At the r²SCAN level, a neutral aluminum antisite on the copper site (site 3 of 3) in trigonal Ti5Cu3Al2 intermetallic (P3m1, #156) (40-site supercell) shows a DOS within ~0.4 eV of EF of 0.781 states/eV per atom. According to DD-r2SCANH, calcium replacing lanthanum in orthorhombic LaCuO3 (lanthanum copper oxide) (Ama2, #40) (1/8 substitution) has a calculated ε(lowest unoccupied) − ε(highest occupied) of 1.815 eV, a total magnetization of the cell of 1 μB and a maximum local spin moment of 0.459 μB. According to SCAN+rVV10, a (10-10) thin film of MgScCu2 intermetallic (~11 Å thick, indexed on the ordered crystal's axes) has an electron work function of 3.82 eV. At the HSE06 level, aluminum replacing germanium (site 4 of 8) in monoclinic C1 Ge8 Sn1 (Cm, #8) (1/24 substitution) shows a DOS within ~0.4 eV of EF of 0.090 states/eV per atom.